DFT results

GeH(GeH$_3$)F-GeH$_3$ + F⁻ reaction in water (Ge-Ge cleavage, Ge cluster model), 1 M etchant, 3 more waters treated explicitly, associative channel; PBE0-D3(BJ)/SMD//B3LYP-D4 (remark: this method missed its lab check; no saddle was found, so a constrained structure stands in for it; in ωB97M-V/SMD it lies below a neighboring minimum, so is no barrier from that side); G$_{rel}$ of the 1st TS (forming Ge–F bond, 25 °C, zero at separated reactants): 34.9 kJ/mol
Ta2N (P-31m), interstitial Cl, most stable site, Cl takes a site of N and pushes that atom out, Cl next to 6 Ta and 1 N, host N displaced off the lattice sites; DFT (r2SCAN); Cl Bader charge: -1.19 e; Bader atomic volume of chlorine: 14.0 Å^3
isolated neutral Br–Lu diatomic system, lowest unrestricted SCF solution located; scalar-relativistic r²SCAN; number of spin-up minus spin-down electrons with the atoms 0.35 Å apart: 0.00; number of spin-up minus spin-down electrons with the atoms 0.4 Å apart: 0.00; number of spin-up minus spin-down electrons with the atoms 0.45 Å apart: 0.00; number of spin-up minus spin-down electrons with the atoms 0.5 Å apart: 0.00; number of spin-up minus spin-down electrons with the atoms 0.6 Å apart: 0.00; number of spin-up minus spin-down electrons with the atoms 0.7 Å apart: 0.00
rutile germanium oxide (No. 136), Al-H pair (Al$_\text{Ge}$–H$_\text{i}$), most stable configuration of each charge state; DFT (r2SCAN) (remark: not checked against measurements); lowest principal elastic dipole moment at charge 0 (positive sign: defect expands the lattice): -0.7 eV; middle principal value of the elastic dipole tensor P$_{ij}$ at q = 0 (positive = expands the crystal): 1.4 eV; elastic dipole tensor, max. principal value (q = 0, > 0 for expansion): 7.3 eV
HfCp2Cl2 adsorbed on amorphous SiO2 with 4.1 F per nm², intact molecule, surface coverage 0.69 nm^-2; r²SCAN+rVV10 (remark: one small patch, and a learned potential made the glass; the surface is metastable, as it has a lower form); deformation energy of the substrate: 0.04 eV; deformation energy of the adsorbate: 0.01 eV; adsorbate-surface interaction energy relative to the deformed fragments: -0.79 eV; non-local van der Waals contribution to the adsorption energy: -0.58 eV
amorphous HfO$_2$ film surface with an areal OH density of 6.7/nm², reaction O-H* + HfCl4 → O-HfCl3* + HCl at a full inhibitor layer of butylamine (bound by BuNH2 + OH* → C4H10N* + H2O; 4.2 per nm²), less one molecule per cell,, A = 1.19 nm² per cell; r²SCAN+rVV10 (remark: not checked against measurements; an unconfirmed saddle; one patch of a glass that a learned potential made); E$_{TS}$ relative to the separated reactants: -0.94 eV; transition-state energy relative to the adsorbed state: 1.09 eV; ΔE‡ shift of the TS level by the inhibitor (inhibited − uninhibited, best site on each): 0.70 eV
In-Ga-Zn oxide (amorphous, 3:1:1 metal atomic ratio), O atom (bonded to 1 In and 3 Zn; to 1 In and 2 Zn without the defect; 2.64 Å from the defect) at interstitial H (charge -1; as H on metal; nearest metals Zn at 1.7 Å, In at 1.9 Å, Zn at 2.5 Å, Ga at 3.0 Å and In at 3.1 Å); LAK on r²SCAN geometries (remark: such values missed their lab check; a learned potential made the glass; usually not the lowest form at this charge); ¹⁷O QCC (C_Q): 3.95 MHz
the Σ59 (553)[1-10] symmetric tilt grain boundary in rock-salt TiC; DFT (r2SCAN); shortest C-C contact: 1.36 Å; shortest C–Ti interatomic distance: 2.01 Å; shortest Ti-Ti contact: 2.59 Å
Al/Sc-terminated L12 Al3Sc(110) with a flat, clean surface, 1×1 surface unit cell; PBEsol + Boltzmann transport (remark: the same calculation in r2SCAN missed its lab check on pure metals); drift-momentum loss fraction 1 − p on electron scattering (specular = 0): 0.172; one surface's contribution to (ρ − ρ$_0$)d in a thick film, averaged over all current directions: 4.25 μΩ cm nm; resistivity increase due to surface scattering times film thickness, per surface, for thick films carrying current along [001]: 4.88 μΩ cm nm; resistivity increase due to surface scattering times film thickness, per surface, for thick films carrying current along [1-10]: 3.62 μΩ cm nm; pre-relaxation diffuseness 1 - p of electron scattering (0 if perfectly specular): 0.187; (ρ − ρ$_{bulk}$)·d per surface of a thick film in the fully diffuse limit: 24.67 μΩ cm nm
In-As bond breaking by OH⁻(aq) in InAs modeled as an In(OH)$_2$(H$_2$O)-AsH$_2$ cluster, hydrolysis in 1 M etchant with 3 extra explicit solvent waters; PBE0-D3(BJ)/SMD//B3LYP-D4 (remark: this method missed its lab check; no saddle was found, so a constrained structure stands in for it; includes the metal's uptake of water; the metal may hold too few waters); Gibbs energy of the first transition state relative to the separated reactants (In-As breaks, 25 °C): 70.0 kJ/mol
gas-phase reaction Ru(C2H5)Cp(CO) + Si(OH)2(OSiH3)2 → RuH(OSi(OH)(OSiH3)2)(C2H5)Cp(CO), second reactant: a molecular model of a geminal silanol; surface modeled: silica; ωB97X-D3(BJ); first reactant's Hirshfeld charge on ruthenium: 0.29 e; R_H–O (reacting bond in reactant 2): 0.96 Å; Mayer bond index for the H-O bond that reacts in the second reactant: 0.93
Si dangling bond (backed by two Si and one O) with added OH near the interface of HfO2 on Si(001), 0.6 Å deep in Si, interface 2, bottom Si(001)/HfO$_2$ interface; DFT (r2SCAN) (remark: one site in one model; this method missed its lab check); bond length O-H (q = 0): 0.982 Å; ω$_e$ of the O-H stretch, charge state 0: 3367 cm⁻¹; anharmonic oxygen-hydrogen stretching wavenumber, charge 0: 3065 cm⁻¹; O-D stretch frequency in the harmonic approximation, charge state 0: 2451 cm⁻¹; anharmonic O-D stretching frequency, charge state 0: 2293 cm⁻¹
1,2,4-triazole adsorbed on bare Co(0001), coverage 1.19 per nm², intact; r²SCAN+rVV10; total Bader charge summed over the adsorbate atoms, net of nuclear charge: 0.02 e; ΔΦ$_{ads}$: -0.69 eV; unsigned net spin moment of the adsorbate by Hirshfeld population analysis: 0.05 Bohr magnetons
the gas-phase dissociation GaMe2(NH3) → GaMe2 + NH3; r²SCAN-D4//ωB97X-D3(BJ) (remark: not checked against measurements); energy required to break the bond at T = 0 K: 0.60 eV
surface step NbI$_5$* + H* ⟶ NbI$_4$* + HI* on NbSi$_2$(10-12) terminated by Si; harmonic transition-state theory on r²SCAN+rVV10//rev-vdW-DF2 (remark: the same calculation in rev-vdW-DF2 missed its lab check on barriers; further bonds break past the saddle); log10 of the forward rate constant in s⁻¹ at 200 °C, per site at unit coverages: -2.0; log10 of the forward rate constant in s⁻¹ at 300 °C, per site at unit coverages: 0.7; log10 of the forward rate constant in s⁻¹ at 400 °C, per site at unit coverages: 2.6
wurtzite Al$_{0.75}$Sc$_{0.25}$N in which Ca replaces 6.25% of the cations and 2.08% of the N sites are left vacant for charge compensation, stress-free, one Al$_{33}$Sc$_{12}$Ca$_3$N$_{47}$ SQS, homogeneous ferroelectric reversal along the path through the layered-hexagonal nonpolar reference; r²SCAN+rVV10 (remark: not checked against measurements); polarization switching barrier: 88.1 meV per formula unit; energy of the switched state relative to the initial state, with the dopant sites unchanged: 16.3 meV per formula unit; c-axis spontaneous polarization, half the polarization change on switching: 101.4 μC/cm2
gas-phase dissociative ionization e⁻ + GaCpMe2 → GaMe2⁺ + Cp + 2 e⁻; r²SCAN-D4//ωB97X-D3(BJ) (remark: not checked against measurements); thermochemical threshold at 0 K: 8.83 eV
Ti(NH)Br3 adsorbed on N/Ti-terminated TiN(100); rev-vdW-DF2; shortest interfacial Ti–N bond, adsorbate Ti to surface N: 1.96 Å; nearest-neighbor distance from adsorbate Ti to surface Ti: 2.83 Å; shortest interfacial Br–Ti bond, adsorbate Br to surface Ti: 2.67 Å; shortest interfacial N–Ti bond, adsorbate N to surface Ti: 2.00 Å; maximum Ti–Br bond distance in the adsorbate: 2.66 Å; intra-adsorbate Ti–N bond length: 1.84 Å
polar Pca2₁ phase of HfO$_2$ with 6.25 cat.% La and 6.25 cat.% Nb, (001) film, ε$_{xx}$ = ε$_{yy}$ = 0%, single SQS cell (Hf$_{28}$La$_2$Nb$_2$O$_{64}$); r²SCAN+rVV10 (remark: not checked against measurements); orientationally averaged static dielectric constant, clamped cell: 23.5; out-of-plane static dielectric constant at fixed strain: 24.1; tr(ε$_∞$)/3: 4.84; ε$_a$ at fixed strain (static, long axis): 20.6; static dielectric constant along b at fixed strain: 25.7; clamped static relative permittivity along the polar axis c: 24.1
hydroxylated monoclinic ZrO2(-111), with 4.5 bridging OH per nm², H2 adsorbed on a full inhibitor layer of 3-hexyne (bound by hexyne + H* → C6H11*; 3.0 per nm²), 1.33 nm² cell, gas at 10 Pa; transition-state theory on rev-vdW-DF2//r²SCAN+rVV10 (remark: r2SCAN+rVV10 missed its lab check on layers' densities and losses); log10 of the equilibrium fractional coverage by the intact molecule at 250 °C, ignoring reactions: -10.1
the gas-phase reaction Al(N(CH3)2)3 → Al(N(CH3)2)2 + N(CH3)2; a collision-limit estimate on ωB97M(2)//PBE0-D3(BJ) with Lindemann falloff (remark: not checked against measurements); common logarithm of an upper bound to k in s⁻¹ at 300 °C, N$_2$ bath gas at 100 Pa: -15.0
bare Cu(111) slab, F atom (bonded to C) of intact adsorbed CF, adsorbate coverage of 1.14 per nm²; r²SCAN ΔSCF on r²SCAN+rVV10 geometries (remark: its lab check passed, but had no case like this); F 1s core-level binding energy (CLBE, Fermi-level reference, aligned to one measured peak): 685.89 eV
the sublimation In2(C7H17N2O)2(Me)4(s) → In2(C7H17N2O)2(Me)4(g) (C7H17N2O has SMILES CN(C)CC([O-])CN(C)C), molecular crystal, space group P-1, 1 formula unit per primitive cell, an ordered model of a disordered crystal; r²SCAN-D4//rev-vdW-DF2 (remark: the same calculation in rev-vdW-DF2 missed its lab check on differences between like compounds); vibrationless sublimation energy Δ$_{sub}$E at 0 K: 128.1 kJ/mol; Δ$_{sub}$H at 298 K: 125.9 kJ/mol; D4 dispersion contribution to the static sublimation energy: 90.0 kJ/mol
the aqueous cleavage of the Si-Cl bond of Si(OH)3-Cl by acid hydrolysis with H3O⁺, 3 further explicit waters, etchant at 1 mol/L, associative path; B3LYP-D4/C-PCM (remark: this method missed its lab check; probably too high, as the hydronium must stay beside the bond); Gibbs free energy increase at 25 °C between the two points that define the ωB97M-V barrier: 69.0 kJ/mol